vacancy-ordered double perovskite Rb2WCl6 (Fm-3m, No. 225), neutral Rb vacancy defect (Vac(Rb)), 36-atom simulation cell | r2SCAN | mean outward relaxation of the nearest neighbours around the defect 0.012 angstrom | maximum change in position of a host atom 0.044 angstrom